Calculated properties

* the reaction TiH(NH)F* → Ti(NH)F* + H* on N/Ti-terminated TiN(100): optB88-vdW//rev-vdW-DF2 (remark: this method puts whole depositions too far uphill) ΔE of reaction with adsorbates at infinite separation 0.98 eV
* bare Mo(110), reaction SiMe3(NHSiMe3) → C6H18NSi2* + H* (by C-H scission; SiMe3(NHSiMe3) = hexamethyldisilazane), 1.12 nm² cell: rev-vdW-DF2//r²SCAN+rVV10 (remark: not checked against measurements) ΔE_rxn (separated reactants → adsorbed products, surface annealed) -1.93 eV
* clean (0001) surface of ruthenium, reaction RuO4 → RuO3* + O* at a full inhibitor layer of ethanethiol (bound by EtSH → C2H5S* + ½ H2; 6.3 per nm²), slab cell with a surface area of 1.57 nm²: rev-vdW-DF2//r²SCAN+rVV10 (remark: not checked against measurements; the inhibitors move aside, over an unknown barrier) adsorbed-product state energy with respect to the isolated reactants -2.21 eV
* bare W(110), reaction Hf(NMe2)4 → C8H23HfN4* + H* (by C-H scission; Hf(NMe2)4 = tetrakis(dimethylamido)hafnium) at a full inhibitor layer of methanethiol (bound by MeSH → CH3S* + ½ H2; 8.1 per nm²), less one molecule per cell,, 1.48 nm² cell: optB88-vdW//r²SCAN+rVV10 (remark: not checked against measurements; a product has no bond to the surface, and might desorb; the reference layer relaxed to a lower form) adsorbed-product state energy with respect to the isolated reactants 0.06 eV
* TiI2* dissociation to TiI* and I* on C54-phase TiSi2(131) with mixed Si/Ti termination (indexed with a < b < c): rev-vdW-DF2 (remark: this method puts whole depositions too far uphill) ΔE of reaction with adsorbates at infinite separation 0.66 eV
* amorphous SiO2 with 4.1 OH/nm², reaction [C2H3O2]* + Mo(cht)(CO)3 → [C2H3O2]Mo(cht)(CO)2* + CO (Mo(cht)(CO)3 = tricarbonyl(cycloheptatriene)molybdenum) at a full inhibitor layer of acetic acid (bound by AcOH + OH* → C2H3O2* + H2O; 3.4 per nm²), less one molecule per cell,, slab cell with a surface area of 1.45 nm²: rev-vdW-DF2//r²SCAN+rVV10 (remark: not checked against measurements; one patch of a glass that a learned potential made; the slab has a lower form) adsorbed-product state energy with respect to the isolated reactants 0.68 eV, energy of the separated products relative to the separated reactants 0.88 eV
* hydrogen-covered silicon (111) surface, reaction SiHSiH3(g) + H* → SiH2(SiH3)* (insertion in a surface bond) at a surface Si atom, lateral cell area of 1.15 nm²: RPBE//r²SCAN+rVV10 (remark: not checked against measurements; a structure isn't fully relaxed) reaction energy with the separated reactants as the zero of energy, to the product -2.28 eV
* H loss from adsorbed CH3C(CH)(CH2)NH2 to give CH3C(C)(CH2)NH2* and H* on β-Mo2N(001) with Mo/N termination: rev-vdW-DF2 (remark: not checked against measurements) ΔE of reaction with adsorbates at infinite separation -0.25 eV